1. Ba<sub>20</sub>OTe<sub>19</sub>(001) in P-1, triclinic: DFT-r2SCAN (remark: on (001), with the saddle 0.10 eV below the gas) energy barrier for dissociating gaseous H<sub>2</sub> on the surface (r²SCAN) 0 eV